First-principles data

crystal & symmetry & functional & result & measured \\
\hline
GdN & No. 225 & optB88-vdW & formation energy -1.8 eV atom⁻¹ & formation enthalpy -331 kJ/mol, or -1.72 eV/atom (rock salt) \\
rock-salt KBr & Fm-3m & DFT-r2SCAN & Γ-point TO mode frequency 116 1/cm & zone-centre TO phonon 113 cm⁻¹ (infrared reflectivity oscillator fit) \\